First-principles data

## LaZn2GaGe in Cmme, Sb substituting for Ge, 1 in 6
HSE06 results
DOS near EF (about ±0.4 eV): 0.239 states/eV per atom

## Cu2 Ni7 (101̄0) in P6̄2m, No. 189, film thickness 17.6 Å
PBEsol results
electron work function: 5.1 eV

## Ba3 In2 O5 Se1 in P4/mmm, No. 123
HSE06 results
calculated largest spacing between adjacent energy levels near the Fermi level: 1.570 eV
calculated electronic gap between occupied and empty levels: 1.570 eV

## Ru1 Si1 Ta1 in Pnma, No. 62
HSE06 results
DOS near EF (about ±0.4 eV): 0.455 states/eV per atom